Crystal; Method; Remark; Thermodynamic threshold energy at 0 K [eV]
gas-phase EI fragmentation pathway TaO(NH2)2 + e⁻ → [TaO(NH2)]⁺ + NH2 + 2e⁻; B2GP-PLYP-D3(BJ)//ωB97X-D3(BJ); not checked against measurements; 11.73
gas-phase negative ion formation via e⁻ + TaH2F3 → TaH2F2⁻ + F; r2SCAN-D4//ωB97X-D3(BJ); "not checked against measurements; a ground state's spin is unsure"; 5.34
electron attachment to an isolated SeH(SiH3) molecule with dissociation into neutral SeH and the SiH3⁻ anion; CCSD(T)//ωB97X-D3(BJ); not checked against measurements; 1.81
O⁻ formation from gaseous CoOBr by electron-induced ion-pair dissociation, leaving CoBr⁺; CCSD(T)//ωB97X-D3(BJ); not checked against measurements; 11.57
the gas-phase dissociative electron attachment e⁻ + ZnMe(OH) → ZnMe⁻ + OH; PBE0-D3(BJ)//ωB97X-D3(BJ); not checked against measurements; 3.46
the gas-phase ion-pair formation e⁻ + Rh(N2) → Rh⁻ + N2⁺ + e⁻; r2SCAN-D4//ωB97X-D3(BJ); "not checked against measurements; an atom's spin-orbit lowering may be too small"; 15.58
gas-phase dissociative electron attachment e⁻ + GeF4(OMe2) → GeF3(OMe2) + F⁻; PBE0-D3(BJ)//ωB97X-D3(BJ); not checked against measurements; 1.81
gas-phase ion-pair formation e⁻ + TiF3(NMe2) → TiF3⁻ + NMe2⁺ + e⁻; B2GP-PLYP-D3(BJ)//ωB97X-D3(BJ); "not checked against measurements; a ground state's spin is unsure; the ion is taken intact, though it has a lower isomer"; 11.19